According to optB88-vdW, Zr5S2Se6Te2 in P3m1 has a density of states within about 0.4 eV of the Fermi level of 0.257 states/eV per atom.
At the LDA level, TiTa₂Si₃C₆ in P3m1 shows a density of states within about 0.4 eV of the Fermi level of 0.317 states/eV per atom.
At the r2SCAN level, Al₂ZnHf in Cmmm shows a density of states within about 0.4 eV of the Fermi level of 0.249 states/eV per atom.
According to SCAN+rVV10, Nb3Rh in Pm-3n has a density of states within about 0.4 eV of the Fermi level of 0.779 states/eV per atom.
At the HSE12s level, GaCa₃O in Pm-3m shows a density of states within about 0.4 eV of the Fermi level of 0.467 states/eV per atom and a highest zone-centre vibration of the computed cell of 349.0 cm⁻¹.
At the r²SCAN+SOC level, ScYCa₄Te₆ in C2/m shows a density of states within about 0.4 eV of the Fermi level of 0.444 states/eV per atom.
According to HISS, Ti₅NbC₆ in P-3m1 (uniaxially strained by +3% along [0001]) has a density of states within about 0.4 eV of the Fermi level of 0.142 states/eV per atom, an energy relative to the unstrained cell of 15.60 meV/atom and a uniaxial stress, positive in tension of 16.40 GPa.
At the LDA level, AuAgPt₂Zr₈ in I4/mmm (biaxially strained by -2.4% in the (100) plane, cell otherwise fixed) shows a density of states within about 0.4 eV of the Fermi level of 0.642 states/eV per atom.
At the SOGGA11 level, Sn₃SiGe₄ in P-43m shows a density of states within about 0.4 eV of the Fermi level of 0.102 states/eV per atom, a highest zone-centre vibration of the computed cell of 351.8 cm⁻¹ and an energy of mixing from SiGe and SnGe in the F-43m structure of 27.25 meV/atom.
According to optB88-vdW, Ga₃RuMn₂ in P4/mmm has a density of states within about 0.4 eV of the Fermi level of 0.770 states/eV per atom, a spin polarisation near the Fermi level of -26.59 % and a largest spin moment on one atom of 2.764 μB.
According to PBEsol, RuFePd₂Sr₂Ge₄ in C222 has a density of states within about 0.4 eV of the Fermi level of 0.558 states/eV per atom, a highest zone-centre vibration of the computed cell of 254.6 cm⁻¹ and an energy of mixing from SrPdRuGe2 and SrPdFeGe2 in the I-4m2 structure of 0.412 meV/atom.
According to PBEsol+D3(BJ), CuPS in Pnma has a density of states within about 0.4 eV of the Fermi level of 0.109 states/eV per atom.